InAs/InAlSb (12.5% In) heterostructure, coherently strained to (001)-oriented In0.875Al0.125As by HSE06 + spin-orbit coupling => conduction band offset ΔEc (positive if lower in InAs) 1.28 eV, valence band offset ΔEv (positive if lower in In0.125Al0.875Sb) -0.359 eV, calculated band gap Eg of InAs 0.308 eV, calculated band gap Eg of In0.125Al0.875Sb 1.23 eV
Er2Ir6B(311) surface in Fm-3m, No. 225 by PBEsol => work function φ 4.39 eV